Simulation summary

compound; system; theory; remark; result
C-doped polar orthorhombic HfO₂ (Pca2₁) with C on 6.25% of cation sites; stress-free, Hf₃₀C₂O₆₄ SQS supercell, one configuration; PBEsol; not checked against measurements; "polycrystalline bulk modulus in the Hill approximation 202 GPa; shear modulus (Voigt–Reuss–Hill average) 98 GPa"
densified glassy SiO₂; one H2 molecule, at the migration bottleneck of one glass model, inside a ring with 10 Si and 10 O members, centred 2.13 Å from the nearest atom before gas insertion, tightest contact 2.19 Å from guest H to host O; r2SCAN on r2SCAN+rVV10 geometries; "not checked against measurements; the glass is a bond-switching model"; "energy barrier for permeation from the gas phase to the highest saddle point on the most favourable path through the glass 0.56 eV; diffusion activation energy E_D (maximum along the most favourable pathway through the glass, measured from the most stable site) 0.61 eV"